Calculated properties

| crystal | space group | case | theory | result |
|---|---|---|---|---|
| NiAuP | P4/nmm, no. 129 | fixed RhNiP cell | DFT (PBEsol) | electronic density of states near the Fermi level (within about 0.2 eV) 0.548 states/eV per atom; C11 406.2 GPa; C12 368.5 GPa; C13 298.2 GPa; C33 486.4 GPa; C44 -36.32 GPa |
| CuIr2Zr3 | Cmmm, no. 65 | [001] axis strained uniaxially by -3% | DFT (r2SCAN) | electronic density of states near the Fermi level (within about 0.2 eV) 0.646 states/eV per atom; uniaxial stress σ (positive in tension) -2.868 GPa |